{"compound": "the reaction CH3C(CH2)N* → CH2C(CH2)N* + H* on Ni/Si-terminated NiSi(010) (axes b < a < c)", "method": "r²SCAN+rVV10//rev-vdW-DF2", "remark": "not checked against measurements", "surface reaction energy ΔE, each adsorbate in its own cell [eV]": -0.26}
{"compound": "the reaction NiCl* → Ni* + Cl* on Al-terminated NiAl(100)", "method": "optB88-vdW//rev-vdW-DF2", "remark": "this method puts whole depositions too far uphill", "surface reaction energy ΔE, each adsorbate in its own cell [eV]": -0.06}
{"compound": "(100)-oriented Si0.5Ge0.5 with a 2×1 surface whose dimer atoms each carry one Cl", "system": "etch step (*Si)GeCl3 + H(g) → *Si• + GeHCl3(g) (H• breaking the last Ge-Si back bond, from the Ge side; once the site has reacted with 2 Cl2), at a site with one Ge that starts bonded to Cl at 2.18, Cl at 2.18, Cl at 2.20, Cl at 2.77 and Si at 2.53 Å, whose 2.53 Å bond breaks, 1.22 nm² cell", "method": "RPBE//r²SCAN+rVV10", "remark": "not checked against measurements; includes the strain of a crowded layer; may include the relief of strain in an etched pit; one random arrangement of the alloy; other bonds change too", "ΔE (separated reactants → separated products) [eV]": -5.36}
{"compound": "otherwise bare Si(001)-2×1 with one C atom in the nearest like top site that isn't bonded to the site", "system": "reaction SiH3* → SiH2* + H* (decomposition of an adsorbed fragment; the group's H moves to a surface Si atom that is three or more bonds from its site) at the two atoms of one dimer (Si-SiH3 and Si-H), surface cell area 2.36 nm²", "method": "r²SCAN+rVV10", "remark": "not checked against measurements; a bare dimer is flat rather than buckled in some state", "reaction energy ΔE [eV]": 0.50, "ΔE_r to the product at the lowest-energy site found [eV]": -0.84}